First-principles data

* indium gallium oxide (amorphous, 1 In per 5 Ga), Ga atom (bonded to 4 O; 3.85 Å from the defect) at an O vacancy (charge +2; the missing O was bonded to 3 Ga; nearest metals Ga at 2.1 Å, Ga at 2.3 Å, Ga at 2.7 Å, Ga at 2.7 Å and Ga at 3.8 Å): LAK on r2SCAN geometries (remark: such values missed their lab check; a learned potential made the glass) ⁷¹Ga NMR quadrupolar coupling parameter C_Q -21.9 MHz
* HfO₂ on Si(001) with an interfacial SiO₂ layer, Si atom (bonded to 4 O at 1.58 to 1.85 Å; 3.1 Å from the defect's centre; 2.2 Å into the amorphous SiO2 from the Si/SiO2 interface at the channel's lower face) at an O vacancy (charge +2; 2.6 Å into the amorphous SiO2 from the SiO2/HfO2 interface nearest the channel's lower face) in a stack: HSE06 ΔSCF (remark: atoms' shifts narrowly missed their lab check; one small model of the interface; includes a wider rearrangement of the stack; atoms move off their sites; the frozen core made Si's shifts 12% too large in test molecules; not converged with the cell's size) Si 2p CLS vs. the same atom with the defect absent 1.81 eV
* a-InGaZnO (In:Ga:Zn = 1:4:1), Ga atom (bonded to 4 O; 3.96 Å from the defect) at an O vacancy holding one H (charge +1; as H on metal; the missing O was bonded to 2 Ga and 1 Zn; nearest metals Ga at 1.7 Å, Ga at 2.2 Å, Zn at 2.7 Å, Ga at 2.9 Å and Ga at 3.5 Å): r2SCAN (remark: such values missed their lab check; a learned potential made the glass; the sign means little, as η is near 1) ⁷¹Ga NMR quadrupolar coupling parameter C_Q -17.9 MHz, quadrupolar asymmetry parameter η_Q 0.91
* P63mc phase of GaN incorporating 2.7×10²¹ Sb atoms per cm³ in place of 6.25% of its N atoms, without spin-orbit coupling, periodic arrangement of neutral dopant atoms, undoped bulk r2SCAN cell dimensions: LAK on r2SCAN geometries (remark: not checked against measurements) CBM energy of the doped crystal relative to the pristine CBM, after alignment at the host cores -0.103 eV, CBM spectral weight 77 %, antimony character of the conduction band edge 0.8 %
* reaction Si2H6* → 2 SiH3* on Ni-terminated δ-Ni2Si(100) (axes b < a < c) precovered with 13.4 Si per nm², A = 1.05 nm²: harmonic transition-state theory on rev-vdW-DF2 (remark: this method missed its lab check on clean surfaces' barriers; the surface itself rearranges) log10 of the reverse rate coefficient in s⁻¹ per surface site at 300 °C, for unit coverages of the reacting species -10.9
* bare Cu₂O (111) substrate, surface Cu atom (bonded to O, and to O of the adsorbate; 0.6 Å below the adsorbate-free surface's top heavy atom) beside intact adsorbed MeOH, at a coverage of 0.81/nm²: HSE06 ΔSCF on r2SCAN+rVV10 geometries (remark: its lab check passed, but had no case like this; another termination may be more stable; the surface is metastable, as it has a lower form; includes a rearrangement of the slab; less sure for a transition metal in a compound) E_B(Cu 2p3/2) − E_B(substrate Cu 2p3/2) 0.31 eV
* bare Ti(0001), C atom (in C3H7Si; bonded to 3 H and Si) of reacted SiMe3Cl (split into C3H7Si (on Ti), 2 × H (on Ti) and Cl (on Ti)), coverage 0.84 per nm²: RPBE ΔSCF on r2SCAN+rVV10 geometries (remark: not checked against measurements; other products may be lower) work-function-corrected C 1s BE shift (adsorbate-free surface Φ added) relative to C bonded to 3 H and Si in gas-phase TMSCl -1.35 eV
* indium gallium oxide (amorphous, 1 In per 1 Ga), Ga atom (bonded to 5 O; 3.05 Å from the defect) at an O vacancy holding two H (charge +2; as one H on metal and a hydroxyl; the missing O was bonded to 3 Ga; nearest metals Ga at 1.9 Å, Ga at 2.0 Å, Ga at 2.4 Å, In at 3.3 Å and Ga at 3.3 Å): LAK on r2SCAN geometries (remark: such values missed their lab check; a learned potential made the glass) ⁷¹Ga NMR quadrupolar coupling parameter C_Q 18.4 MHz
* a-InGaZnO (In:Ga:Zn = 1:3:6), Zn atom (bonded to 4 O; 3.57 Å from the defect) at interstitial H (charge -1; as H on metal; nearest metals Zn at 1.6 Å, Zn at 1.9 Å, Zn at 2.7 Å, Ga at 2.9 Å and Zn at 3.3 Å): HSE06 on r2SCAN geometries (remark: such values missed their lab check; a learned potential made the glass; usually not the lowest form at this charge; includes a lasting rearrangement of the glass) ⁶⁷Zn NMR quadrupolar coupling parameter C_Q 34.9 MHz
* amorphous HfO2 between TiN(001) electrodes, interstitial O (1.9 Å into the amorphous HfO2 from the electrode's outer plane; nearest its centre are O at 0.0 Å, Hf at 2.0 Å and Ti at 2.0 Å) in a stack: PBEsol on r2SCAN geometries (remark: atoms' shifts narrowly missed their lab check; one small model of the interface; the stack has a lower, rebuilt form; includes a wider rearrangement of the stack; atoms move off their sites) initial-state Hf 4f BE shift due to the defect for the atom with the lower of 2 distinct values 2.0 Å from its center -0.21 eV, initial-state Hf 4f core-electron binding energy shift (ΔCEBE) induced by the defect on one atom lying 2.0 Å from its centre, the higher in value of 2 classes at that radius 0.45 eV, defect-induced initial-state ΔE_B(Ti 2p) for one atom at a distance of 2.0 Å from the defect center 0.09 eV, defect-induced initial-state ΔE_B(O 1s) for one atom at a distance of 2.6 Å from the defect center -0.40 eV, defect-induced initial-state ΔE_B(O 1s) for one atom at a distance of 2.7 Å from the defect center -0.64 eV, defect-induced initial-state N 1s binding-energy shift averaged over 2 atoms 2.8 Å from the defect center (lower-valued of 2 site types at that distance) -0.14 eV
* layered hexagonal (held flat) AlN with Li on 4.17% of the cation sites and P on 4.17% of the cation sites, stress-free, one quasi-random Al44Li2P2N48 cell: HSE06 on r2SCAN+rVV10 geometries (remark: this method missed its lab check) computed bandgap energy (counting any defect levels) 3.8 eV
* elemental silicon (Si), complex formed by a substitutional Ge impurity and a Cu interstitial defect (Ge_Si–Cuᵢ), charge 0, spin 1/2, about C2v symmetry, nucleus: Ge with 4 Si at 2.39 to 2.44 Å and 1 Cu at 2.79 Å, part of the defect, 2.79 Å from the atom with the most spin: PBEsol on HSE06 geometries (remark: probably depends on the cell's size) spin density integrated over the atom's Voronoi cell 0.009 electrons
* V_O–F pair near the monoclinic HfO₂(001)/amorphous SiO₂ heterointerface, 2.0 angstroms inside the SiO₂ (amorphous) from interface 1: HSE06 (remark: one site in one model; the passivant doesn't stay bonded at the defect) net spin moment of the cell at charge 0 1 μ_B, shortest bond length of the F atom, to Si, charge state 0 1.742 Å, atomic charge of F in the intrinsic atomic orbital basis, charge state 0 -0.52 e, Hirshfeld spin population of the most spin-polarized atom, Si, charge state 0 0.65 μ_B
* BPSG oxide with atomic ratios B/Si = 3/14 and P/Si = 2/14 (simulation cell Si₂₈B₆P₄O₇₅), reaction Si-O + HCl → Si-Cl + H-O of one molecule with one Si-O bond, at one 1.6 Å bond picked for a low product, with the attacked Si bonded to 4 O, and the leaving O to 1 B and 1 Si at an angle of 140° to the bond, in the product: r2SCAN+rVV10 (remark: the glass is a bond-switching model) Bader atomic charge Q of the attacked silicon centre 3.21 e, Bader charge q(O) of the leaving atom -1.50 e, AIM charge on the chlorine atom from the reactant molecule -0.74 e, Bader effective charge of the H atom that undergoes transfer 0.67 e
* the aqueous conversion of [TiCl2(OH)(H2O)3] (octahedral, doublet) to [TiCl2(OH)(H2O)2] (trigonal bipyramidal, doublet), balanced by liquid water: LC-ωPBE-D3(BJ)/SMD//B3LYP-D4 with no outer waters (remark: not checked against measurements) standard Gibbs energy change (ΔG°, 25 °C) 10.3 kJ mol⁻¹
* dissociation of adsorbed HCOOH to adsorbed CHOH and O on Ir(111) with 1.9 preadsorbed acetylacetonate ligands per nm², 1.61 nm² cell, acac: acetylacetonate: r2SCAN+rVV10//rev-vdW-DF2 (remark: the same calculation in rev-vdW-DF2 missed its lab check on clean surfaces' barriers) reaction barrier measured from the adsorbed reactant 0.97 eV, reverse activation barrier from the separately adsorbed products 0.92 eV
* the first intermediate in the aqueous cleavage of the Si-Si bond of SiH2(NH2)-SiH3 (a cluster model of silicon-rich nitride) by HF, 3 further explicit waters, etchant at 1 mol/L, associative path; at this point: adduct: B3LYP-D4/C-PCM length of the Si–Si bond to the leaving group 2.355 Å, interatomic distance between Si and F in the new bond 1.786 Å, angle between the newly bound group and the leaving group at the reaction center 90 °
* unsupported 5-cation-layer (111) slab cleaved from ferroelectric o-ZrO₂ (Pca21), c as polar axis, peroxo groups on both surfaces from 1 additional O per 46 Å² on each: one-shot HSE06 on r2SCAN+rVV10 orbitals and geometries (remark: not checked against measurements; it may have no barrier to the lower form; only metastable) ionization energy shift with respect to the bare film (referenced to the bulk band edge, average of both faces) -0.05 eV
* ruthenium monoaluminide (RuAl) (Pm-3m, #221), Zn randomly substituted for Ru, concentration 12% on the ruthenium sublattice, 6.1 per 100 sites overall, frozen ions, orientationally averaged: PBEsol + Kubo-Greenwood electrical resistivity in the T → 0 limit 41.0 μΩ cm, ρ_res/c (c = defect concentration) 6.7 μΩ cm per % of sites
* an adlayer of Cp on Rh(100), 1.82 nm² cell: rev-vdW-DF2 Φ(θ = 0.6 nm⁻²) 4.90 eV, q_Bader per adsorbate (average, 0.6 nm⁻²) -0.15 e, Φ(θ = 1.1 nm⁻²) 4.50 eV, q_Bader per adsorbate (average, 1.1 nm⁻²) -0.18 e, Φ(θ = 1.7 nm⁻²) 4.21 eV, q_Bader per adsorbate (average, 1.7 nm⁻²) -0.22 e
* bare Mo(110) surface, Si atom (in CH3Si; bonded to C, and to 4 Mo of the surface) of reacted SiMeCl3 (split into CH3Si (on Mo) and 3 × Cl (on Mo)), at a coverage of 0.89/nm²: PBEsol ΔSCF on r2SCAN+rVV10 geometries (remark: its lab check passed, but had no case like this; other products may be lower) Si 2p3/2 binding energy (referenced to the Fermi level, calibrated to one measured line) 98.97 eV
* Pd/Au(111) (single adatom, B step, triangular microfacet): PBEsol (remark: the same calculation in r2SCAN+rVV10 missed its lab check on metal adatoms) adsorption energy of the adatom attached to the step from the lower terrace, free-atom reference (negative = bound) -3.902 eV
* indium monophosphide (InP), Ag-on-In substitution (AgIn), net magnetization 2 μB (q = 0), 1 μB (q = -1): HISS (remark: this method missed its lab check) (0/-) thermodynamic transition level above the valence band edge 0.43 eV, (0/-) thermodynamic transition level below the conduction band edge 1.30 eV
* the reaction Mo(NH3)(CO)4* → Mo(CO)4* + NH3* on Mo/N-terminated β-Mo2N(001): r2SCAN+rVV10//rev-vdW-DF2 (remark: this method puts whole depositions too far uphill; a bond is so stretched that an adsorbate may be little more than its pieces; a ligand is bound by another atom than usual; the program warned about an electronic state) reaction energy at infinite separation of the adsorbed species 0.11 eV